- SnAs, (100)-oriented film, about 8 Å thick, with Pb for the outermost Sn: DFT-PBEsol average nearest-neighbor distance 2.724 Å, vertical distance between the top and bottom atoms 6.121 Å, nearest-neighbour separation between a substitutional atom and the host film 2.884 Å
- ScIrCoIn (110) surface (No. 216), 6.7 Å film: DFT-PBEsol E_surf 1.78 J/m2
- NaLuO₂ (10-10) surface (No. 166), 4.8 Å film: DFT (r2SCAN) average nearest-neighbor distance 2.098 Å, z_max − z_min of the slab's atomic positions 5.048 Å, minimum interatomic distance 1.956 Å
- SrInP (No. 156), Tl on the In site (TlIn), 1 in 9: DFT (r2SCAN) substitution energy E_sub 0.28 eV
- Y₈Ge₃TeSe₄ (No. 166), I on the Se site (ISe) (site 1 of 2), 1 in 8: mBEEF (remark: doubtful: it includes the strain energy of another functional's geometry) substitution energy E_sub 2.87 eV
- Al₈PAs₃Sb₄ (No. 6), neutral missing Al atom (VAl) (site 5 of 8), 32-atom cell, from the pure elements: r²SCAN+D4 (remark: doubtful: it includes the strain energy of another functional's geometry) defect formation enthalpy ΔHf 2.82 eV
- In₆Ga₂TeSe₅S₂ (No. 8): MACE-MPA-0+D3(BJ) (machine-learned potential) V/N 28.7 Å^3/atom
- NbV2C2 (R-3m), neutral V vacancy, 35-atom cell: DFT (r2SCAN) mean density of states in a window of roughly ±0.4 eV centred on EF 0.492 states/eV per atom
- K₂CuVS₄ (100) surface (No. 70), 4.0 Å film: hybrid DFT (HSE06) (remark: doubtful: it includes the strain energy of another functional's geometry) E_surf 0.73 J/m2
- CoTe₂ (100) surface (No. 12), 9.6 Å film: DFT-PBEsol E_surf 0.59 J/m2
- RhNiCu2 (R-3m), (11-20) surface, 6.4 Å film: DFT-PBEsol mean density of states in a window of roughly ±0.2 eV centred on EF 1.251 states/eV per atom, spin polarisation in the vicinity of the Fermi level -27.34 %, maximum site-projected spin moment 0.496 μB
- LiLuTe₂ (11-20) surface (No. 164), 6.3 Å film: TASK ionization potential 5.24 eV